Simulation summary

Formula; Space group; System; Functional; Remark; Result
Nb3WMo2; Cmmm, #65; neutral Nb vacancy (V_Nb) (next to 6 Mo and 2 Nb), calculated in a cell of 24 atoms; r2SCAN+SOC; -; density of electronic states g(E) within roughly 0.4 eV on either side of the Fermi level 0.784 states/eV per atom
RbTaSBr4; C2, #5; -; LDA; -; "calculated largest spacing between adjacent energy levels near the Fermi level 1.807 eV; calculated HOMO-LUMO gap 1.807 eV"
orthorhombic copper germanate; -; -; PBEsol+SOC; -; magnetic moment 0.19 μB/atom
Ti4AlSiC2; P-6m2, #187; -; HSE12; -; calculated band gap 0.00 eV
TiPt7; C2/m; Ta substituting for Ti, 1 in 4; optB88-vdW; -; density of electronic states g(E) within roughly 0.4 eV on either side of the Fermi level 0.837 states/eV per atom
Ba7Ca; Fm-3m; Hf substituting for Ca, 1 in 4; PET-OMat-S (machine-learned potential); -; energy of substitution 2.78 eV
TaWSi; P-62m; -; r2SCAN; -; "cell parameter a 6.922 Å; lattice parameter c 3.318 Å; mass density 14.21 g/cm³; average distance from each atom to its closest neighbor 2.560 Å; average bond length from Si to its 6 closest atoms 2.578 Å"
HfSe5; Cmcm; -; r2SCAN+D3(BJ); -; "cell parameter a 3.675 Å; cell length b 13.71 Å; lattice parameter c 12.31 Å; mass density 6.141 g/cm³; average distance from each atom to its closest neighbor 2.536 Å; average layer-to-layer distance 6.853 Å"
double perovskite strontium aluminum tantalate; -; H-on-O substitution (H_O), 1 out of 24; PBEsol; doubtful; "M_tot per cell 0.334 μ_B; largest local magnetic moment (spin contribution) 0.180 μ_B"
HfSn3S7Se; R3m, #160; -; r2SCAN; -; "calculated largest spacing between adjacent energy levels near the Fermi level 0.941 eV; calculated HOMO-LUMO gap 0.941 eV"
mercury pyroantimonate pyrochlore; -; neutral O vacancy (V_O) (4-fold site), 44-atom cell, chemical potentials of the pure elements; PBEsol; -; defect formation enthalpy ΔHf 1.85 eV
BaSbGaS4; P21/m, #11; -; HSE06; -; "calculated largest spacing between adjacent energy levels near the Fermi level 2.902 eV; calculated HOMO-LUMO gap 2.902 eV"